Crystal; Space group; System; Functional; Remark; Result
rhombohedral Ti2NbW3N6; R3, #146; -; vdW-DF-cx; doubtful: it includes the strain energy of another functional's geometry; formation energy from the elements -1.04 eV/atom
tetragonal Hf2ZrCuN; P4/mmm, #123; -; r2SCAN+SOC; -; formation energy from the elements -0.76 eV/atom
rhombohedral BeCdZn2Se4; R3m, #160; -; DFT-PBEsol; without LO-TO splitting; top zone-centre optical mode 523 cm⁻¹
orthorhombic Zn3Se2Te; Imm2, #44; -; OFR2; -; formation energy from the elements -0.65 eV/atom
trigonal V6CN2; P-31m, #162; -; DFT (r2SCAN); -; formation energy from the elements -0.94 eV/atom
PbS2; I4/mcm; +3.6% uniaxial strain along [100]; hybrid DFT (HSE06); -; "calculated minimum direct band gap 1.400 eV; energy relative to the unstrained structure 3.474 meV per atom; uniaxial stress (+ tensile, − compressive) 1.310 GPa"
trigonal In3Al3Sb2As4; P3m1, #156; pressure: 1 GPa; DFT-PBEsol; without LO-TO splitting; top zone-centre optical mode 368 cm⁻¹
rhombohedral Sb4AlN5; R3m, #160; -; optB86b-vdW; -; calculated minimum direct band gap 0.293 eV
InAlPBi; P-4m2; -; DFT-PBEsol; -; cell volume per atom 28.2 A^3/atom
ScAl2Si; I4/mmm; -; DFT-PBEsol; -; θ_D^el 619.6 K
Rb2VF4; I4/mmm; -1% biaxial strain in the (001) plane; WC; -; magnetization M 0.00 μB per atom
orthorhombic HgZn2S2Se; Imm2, #44; -; hybrid DFT (HSE06); -; calculated minimum direct band gap 1.538 eV
tetragonal MnCd3Se4; P-42m, #111; -; hybrid DFT (HSE06); -; calculated band-gap energy 1.80 eV
rhombohedral PtAl4; R-3m, #166; -; LAK; -; DOS within ~0.2 eV of E_F 0.351 states/eV per atom
Ta2CoIr3; R-3m; -; hybrid DFT (HSE06); -; calculated band-gap energy 0.00 eV
rhombohedral In3Ga3AlP7; R3m, #160; -; DFT (r2SCAN); -; min. optical phonon freq. at Γ (imag. as negative) 36.06 cm⁻¹